Calculated properties

Q: What does r²SCAN (our DFT code, on a learned potential's structure, mesh ang: 28, transmission mesh ang: 130) give for a (10-11) grain boundary in Ru with O in hole 1?
A: The specific resistance is 0.809 fΩ m².

Task: estimate the HSE06 (VASP, on a learned potential's structure, coarse mesh) result for a Σ3 twist (110) grain boundary in Cu, second form, with S in hole 3 and its tight atom taken out.
Answer: segregation energy per defect -0.91 eV